First-principles data

Crystal  Space group  Theory  Remark  ΔEf [eV atom⁻¹]
CsRbLa2O4  P-6m2  hybrid DFT (HSE06)  -  -2.63
Ti2MnRh2AuAlGa  I2_12_12_1  AM05  doubtful: it includes the strain energy of another functional's geometry  -0.65
Zr2TaMoC4  R3m  optB88-vdW  doubtful: it includes the strain energy of another functional's geometry  -0.70
dihafnium selenide  P6_3/mmc  hybrid DFT (HSE06)  doubtful: it includes the strain energy of another functional's geometry  -0.96
Au2Ag3  R-3m  r2SCAN-L  doubtful: it includes the strain energy of another functional's geometry  -0.04
BaSr3Au4Sn4  C2/m  DFT (r2SCAN)  doubtful: it includes the strain energy of another functional's geometry  -0.75
TiNbRh6In4  I4/mmm  hybrid DFT (HSE06)  -  -0.71
Sc4As2PSe  P4/mmm  DFT (r2SCAN)  -  -1.74
BaRhPt2Ga4  R-3m  DFT (r2SCAN)  -  -0.72
Cd2Hg2SSe3  Amm2  MACE-MPA-0 (machine-learned potential)  -  -0.41
trivanadium tetrasulfide  C2/m  SOGGA  not the ground state; doubtful: it includes the strain energy of another functional's geometry  -1.08
CaAu2GaAl  I-4m2  DFT (r2SCAN)  -  -0.63
CoNi2Cu2Al5  P4mm  hybrid DFT (HSE06)  doubtful: it includes the strain energy of another functional's geometry  -0.49
Ti2V2C3  C2/m  PET-OMat-S (machine-learned potential)  -  -0.75
Hf6ZrNbN8  P3m1  DFT (r2SCAN)  -  -1.87
UPtIn  P-62m  DFT-PBEsol  -  -0.36